Simulation summary

[DFT (r2SCAN)] TlIn6O9F3 (P1): calculated band gap Eg = 1.33 eV
[DFT (r2SCAN)] Ca5Ge4 (Pnma): density ρ = 3.46 g/cc, formation energy with respect to competing phases = 37 meV per atom, E_coh per atom = 3.60 eV atom⁻¹, N(EF) = 0.65 per eV per atom
[DFT (r2SCAN)] LiAg2VO4 (I-42m): enthalpy of formation = -1.66 eV atom⁻¹
[DFT (r2SCAN)] ZrRuPo (F-43m): calculated band gap Eg = 0.19 eV
[DFT (r2SCAN)] Ti3Co4Cu (R-3m): net magnetization = 0.00 μB per atom
[DFT (r2SCAN)] HfZr3Pd2 (Fmm2): V/N = 20.1 Å^3/atom
[DFT (r2SCAN)] Ni3InN (Cmcm), (130)-oriented surface, spin-unpolarized: electron work function = 4.48 eV
[hybrid DFT (HSE06)] LaBeB3O7 (Pc): calculated Eg^dir = 7.55 eV, calculated electronic band gap Eg with SOC included = 7.35 eV, density ρ = 4.79 g/cc, formation energy with respect to competing phases = -9 meV per atom